Computed values

## α-cristobalite SiO2(101) with 4.9 single silanols per nm², band of the Hf-O stretch of O bonded to Hf and Si (mixed with the O-Si stretch of SiH3 bonded to O; one mode per cell) at the reacting site after the step Hf-O-H* + SiH3(NiPr2) → Hf-O-SiH3* + HNiPr2 (earlier: HfCl4 binds at O-H and loses Cl as HCl, then H2O replaces the grafted group's Cl with OH, releasing HCl (three times)), 1.6 nm² cell
rev-vdW-DF2 results
remark: the product may have lower forms
mean length of the stretching bonds: 1.933 Å

## clean Si(100)-p(2×2) with buckled dimers, band of the antisymmetric Si-C stretch of CH3 bonded to Si (mixed with the rock of CH3 bonded to Si; one mode per cell) at the reacting site after the step SiMe3(NMe2) → SiMe3* + NMe2*, slab model with a cell area of 1.2 nm²
r²SCAN+rVV10 results
remark: the product may have lower forms
mean length of the stretching bonds: 1.876 Å
Cartesian force constant between the bond's two atoms (along the bond): 13.7 eV/Å²
share of the named motion in the band: 47 %